DFT results

AlAsGaIn5Sb6 (space group Cm)
functional: HSE06 hybrid DFT
remark: doubtful: it includes the strain energy of another functional's geometry
energy of mixing from Ga6AlAsSb6 and In6AlAsSb6 in the Imm2 structure: 2.668 meV/atom